Simulation summary

r2SCAN+rVV10 run on a single Cu adatom on one layer of pseudomorphic Ag on W(110) (remark: the clean slab's structure differs between functionals; the added element's arrangement is assumed) finished: distance to the nearest Ag atom (at the easiest hop's saddle) = 2.46 Å, height above the clean surface's outermost atom (at the easiest hop's saddle) = 1.91 Å, Bader charge (at the easiest hop's saddle) = 0.04 e, magnitude of its Hirshfeld spin moment (at the easiest hop's saddle) = 0.00 μB
DFT (PBEsol) run on single Cu adatom on Pt(111) covered by one pseudomorphic Ag layer (remark: the added element's arrangement is assumed) finished: distance to the nearest Ag atom (at its lowest site) = 2.51 Å, height above the clean surface's outermost atom (at its lowest site) = 1.90 Å, Bader charge (at its lowest site) = 0.11 e, magnitude of its Hirshfeld spin moment (at its lowest site) = 0.00 μB, energy in the hcp hollow less that in the fcc hollow = 0.015 eV